hybrid DFT (HSE06) predicts that NbAu4 [C2/m, monoclinic] has a DOS near EF (about ±0.4 eV) of 0.563 states/eV per atom and a highest Γ-point phonon frequency of the simulation cell of 177.5 cm^-1.
DFT (r2SCAN) predicts that RbSnScF6 [P1, triclinic] (remark: doubtful) has an orientationally averaged effective hole mass (harmonic average) of 2.889 m0, a shear modulus (VRH average) of 11.88 GPa, a VRH Young's modulus of 29.63 GPa, a Poisson's ratio (Voigt–Reuss–Hill average) of 0.247 and a polycrystalline longitudinal elastic wave velocity vl of 3.001 km s⁻¹.
DFT-PBEsol predicts that rock-salt tantalum carbide [Fm-3m, cubic] (-1.5% uniaxial strain parallel to [111]) has a calculated band gap of 0.00 eV.
hybrid DFT (HSE06) predicts that MnCoAl [P4/nmm] has a calculated band gap of 0.00 eV.
DFT (r2SCAN) predicts that half-Heusler YNiBi [F-43m, cubic] has a calculated Eg^dir of 0.955 eV.
DFT-PBEsol gives RhNi2Ag3 [P4/mmm, tetragonal] an enthalpy of formation of 0.31 eV atom⁻¹.
DFT (r2SCAN) predicts that PbSi3CGe3 [R3m, rhombohedral] has a lowest zone-center optical phonon frequency (negative if imaginary) of 51.91 cm^-1.
SOGGA11 gives W2RuCu [Cmmm] (remark: doubtful) a mean magnitude of the group velocity on the Fermi surface of 4.560 10⁵ m/s.